DFT results

[HSE06 on r2SCAN geometries] reduced-density amorphous InGaZnO4 (ρ = 4.75 g cm⁻³), O atom (bonded to 2 In and 1 Ga; 3.94 Å from the defect) at an O vacancy (charge 0; the missing O was bonded to 2 In and 1 Zn; nearest metals Zn at 1.6 Å, In at 1.9 Å, In at 2.5 Å, Ga at 3.0 Å and Ga at 3.5 Å) (remark: such values missed their lab check; a learned potential made the glass): C_Q(¹⁷O) = 4.16 MHz